We ran r2SCAN meta-GGA on intermetallic Ba<sub>2</sub>CaMg [#44] and found that its (ρλ)_max (worst transport axis) is 52.4 ×10⁻¹⁶ Ω m² and its degree of transport spin polarisation is -7 %.

We ran r2SCAN+rVV10 on K2AuNbSe4 [Fddd] and found that its ⟨V<sub>Bader</sub>⟩(K) is 22.4 Å^3, its ⟨V<sub>Bader</sub>⟩(Au) is 26.6 Å^3, its ⟨V<sub>Bader</sub>⟩(Nb) is 15.1 Å^3 and its ⟨V<sub>Bader</sub>⟩(Se) is 36.9 Å^3.

When intermetallic Hf<sub>6</sub>PtSn<sub>2</sub> [#189] is calculated with r2SCAN meta-GGA, the Im ε<sub>inter</sub> at ħω = 0.5 eV is 39, the Im ε<sub>inter</sub> at ħω = 0.75 eV is 28, the Im ε<sub>inter</sub> at ħω = 1 eV is 22, the Im ε<sub>inter</sub> at ħω = 1.25 eV is 20, the Im ε<sub>inter</sub> at ħω = 1.5 eV is 24 and the Im ε<sub>inter</sub> at ħω = 2 eV is 21.

We ran r2SCAN meta-GGA on Zr2Zn [I4/mmm] and found that its average imaginary part of the interband relative permittivity (800–2500 nm) is 29.